Computed values

r2SCAN meta-GGA predicts that a neutral Ba monovacancy in hexagonal BaAlBO$_{3}$F$_{2}$ (P-62c, no. 190) (48-atom cell) has a mean outward shift of the defect site's first shell of neighbours of 0.109 Å and a largest shift of a host atom of 0.136 Å.
DFT (PBEsol) gives a neutral Sc vacancy (site 1 of 2) in Sc2Y2AlN5 (R3m) (30-atom cell) a mean outward shift of the defect site's first shell of neighbours of 0.163 Å and a largest shift of a host atom of 0.166 Å.
r2SCAN meta-GGA gives a neutral Al monovacancy (site 2 of 2) in orthorhombic Al$_{2}$TaNbO$_{8}$ (Pnc2, no. 30) (48-atom cell) a mean outward shift of the defect site's first shell of neighbours of 0.162 Å and a largest shift of a host atom of 0.267 Å.
DFT (PBE) predicts that a neutral O monovacancy (3-fold site) in tetragonal HfZr$_{2}$TiO$_{8}$ (I-4, no. 82) (24-atom cell) has a mean outward shift of the defect site's first shell of neighbours of -0.025 Å and a largest shift of a host atom of 0.193 Å.
r2SCAN meta-GGA gives a neutral As monovacancy (next to 1 Ga and 3 In) in trigonal ordered In$_{0.5}$Ga$_{0.5}$As (P3m1, no. 156) (36-atom cell) a mean outward shift of the defect site's first shell of neighbours of -0.214 Å and a largest shift of a host atom of 0.494 Å.
r2SCAN meta-GGA predicts that a neutral Ru-on-Cu antisite defect in tetragonal RuCuAl$_{4}$ (I422, no. 97) (24-atom cell) has a mean outward shift of the defect site's first shell of neighbours of 0.004 Å and a largest shift of a host atom of 0.090 Å.
rev-vdW-DF2 predicts that a neutral Te monovacancy (next to 6 Ge) in trigonal ScGe$_{2}$SbTe$_{5}$ (P3m1, no. 156) (36-atom cell) has a mean outward shift of the defect site's first shell of neighbours of -0.103 Å and a largest shift of a host atom of 0.183 Å.
r2SCAN meta-GGA predicts that a neutral S vacancy (6-fold site) in BiTaN2S (P-6m2) (30-atom cell) has a mean outward shift of the defect site's first shell of neighbours of -0.014 Å and a largest shift of a host atom of 0.113 Å.
DFT (PBE) gives a neutral Cd monovacancy in rhombohedral Be$_{3}$CdS$_{2}$Te$_{2}$ (R3m, no. 160) (32-atom cell) a mean outward shift of the defect site's first shell of neighbours of -0.162 Å and a largest shift of a host atom of 0.221 Å.
DFT (PBEsol) gives a neutral C monovacancy (next to 3 Al and 3 Zn) in rhombohedral ZnAl$_{3}$C$_{3}$ (R3m, no. 160) (28-atom cell) a mean outward shift of the defect site's first shell of neighbours of 0.231 Å and a largest shift of a host atom of 0.241 Å.
r2SCAN meta-GGA gives a neutral Si monovacancy (5-fold site) in tetragonal SrAuSi$_{3}$ (I4mm, no. 107) (25-atom cell) a mean outward shift of the defect site's first shell of neighbours of 0.220 Å and a largest shift of a host atom of 0.268 Å.
r2SCAN meta-GGA gives a neutral S-on-Hg antisite (site 1 of 2) in Cd3Hg2S5 (R3m) (30-atom cell) a mean outward shift of the defect site's first shell of neighbours of -0.029 Å and a largest shift of a host atom of 0.560 Å.